Q: What does PBE give for AlB3N4 (space group P-4m2) (+1.5% biaxial strain in the (110) plane)?
A: The electron effective mass m* is 0.49 m0.

Q: What does mBJ give for Ca2HfZrO6 (space group P4/mmm)?
A: The electron effective mass m* is 0.65 m0.

Q: What does r2SCAN give for TiHfO₄ (space group P4̄2₁m, #113) (-1% uniaxial strain along [100]) (remark: doubtful)?
A: The electron effective mass m* is 3.61 m0.

Q: What does PBEsol give for Cs₃LiBrICl₂ (space group P4/mmm, #123)?
A: The electron effective mass m* is 0.50 m0.

Task: estimate the r2SCAN result for anatase HfO2 (space group I41/amd).
Answer: electron effective mass m* 0.61 m0

Q: What does PBE give for ilmenite-type TaLiO₃ (remark: doubtful)?
A: The electron effective mass m* is 2.93 m0.

Q: What does LDA give for CdMg₃O₄ (space group Cm, #8) (at 2 GPa)?
A: The electron effective mass m* is 0.28 m0.

Task: estimate the LDA result for TiZrN₂O (space group Cc, #9) (-3% biaxial strain in the (001) plane, other dimensions held).
Answer: electron effective mass m* 1.01 m0

Q: What does PBEsol give for AlGa₃In₂As₆ (space group P1, #1) (remark: doubtful: it relaxed to a cell whose proportions differ from the given one's by over 8%)?
A: The electron effective mass m* is 0.02 m0.

Q: What does optB88-vdW give for scheelite-type NaO₄I (space group I4₁/a, #88) (+1.5% biaxial strain in the (001) plane)?
A: The electron effective mass m* is 0.52 m0.

Q: What does LDA give for SnCd₂GeO₆ (space group R3, #146)?
A: The electron effective mass m* is 0.16 m0.

Q: What does PBEsol give for GaSc₄N₅ (space group R3̄m, #166) (on the lattice of Sc4InN5)?
A: The electron effective mass m* is 0.31 m0.